When CaPdC₂O₆ [R3̄] (at 600 K) is calculated with r2SCAN, the lattice thermal conductivity is 2.7 W/(m K), the isotopically pure lattice thermal conductivity is 2.7 W/(m K), the lattice thermal conductivity in 100 nm grains is 2.3 W/(m K), the lattice thermal diffusivity is 0.89 mm²/s, the isochoric heat capacity is 3.02 MJ/(m³ K) and the heat capacity weighted anharmonic linewidth percent of frequency is 4.5.
We ran r2SCAN+rVV10 on GeAsSe [Pnna] (at 600 K) and found that its lattice thermal conductivity (a) is 2.3 W/(m K), its lattice thermal conductivity (b) is 2.5 W/(m K) and its lattice thermal conductivity (c) is 0.41 W/(m K).
We ran r2SCAN+U on MnTeO₃ (manganese(II) tellurite) [Pnma] (at 300 K) and found that its lattice thermal conductivity (a) is 2.2 W/(m K), its lattice thermal conductivity (b) is 2.8 W/(m K) and its lattice thermal conductivity (c) is 2.0 W/(m K).
When FeAs₄ [C2/m] (at 300 K) is calculated with r2SCAN, the lattice thermal conductivity is 25 W/(m K), the isotopically pure lattice thermal conductivity is 25 W/(m K), the lattice thermal conductivity in 100 nm grains is 14 W/(m K), the lattice thermal diffusivity is 12 mm²/s, the isochoric heat capacity is 2.10 MJ/(m³ K) and the heat capacity weighted anharmonic linewidth percent of frequency is 0.31.
We ran r2SCAN+rVV10 on AlGaMgTe₄ [I4̄] (at 300 K) and found that its lattice thermal conductivity is 4.3 W/(m K), its isotopically pure lattice thermal conductivity is 4.4 W/(m K), its lattice thermal conductivity in 100 nm grains is 2.5 W/(m K), its lattice thermal diffusivity is 3.6 mm²/s, its isochoric heat capacity is 1.21 MJ/(m³ K) and its heat capacity weighted anharmonic linewidth percent of frequency is 0.84.
We ran r2SCAN on Sc₂BaS₄ [Pnma] (at 600 K) and found that its lattice thermal conductivity is 1.8 W/(m K), its isotopically pure lattice thermal conductivity is 1.8 W/(m K), its lattice thermal conductivity in 100 nm grains is 1.5 W/(m K), its lattice thermal diffusivity is 1.0 mm²/s, its isochoric heat capacity is 1.77 MJ/(m³ K) and its heat capacity weighted anharmonic linewidth percent of frequency is 3.3.
We ran r2SCAN on Mg₃P₂ (trimagnesium diphosphide) [P4₂/nmc] (at 300 K) and found that its lattice thermal conductivity is 4.9 W/(m K), its isotopically pure lattice thermal conductivity is 5.0 W/(m K), its lattice thermal conductivity in 100 nm grains is 3.1 W/(m K), its lattice thermal diffusivity is 2.9 mm²/s, its isochoric heat capacity is 1.68 MJ/(m³ K) and its heat capacity weighted anharmonic linewidth percent of frequency is 1.6.
When NiBiSbO₆ [P4₂nm] (at 300 K) is calculated with r2SCAN+U, the lattice thermal conductivity is 15 W/(m K), the isotopically pure lattice thermal conductivity is 16 W/(m K), the lattice thermal conductivity in 100 nm grains is 8.4 W/(m K), the lattice thermal diffusivity is 5.8 mm²/s, the isochoric heat capacity is 2.65 MJ/(m³ K) and the heat capacity weighted anharmonic linewidth percent of frequency is 1.0.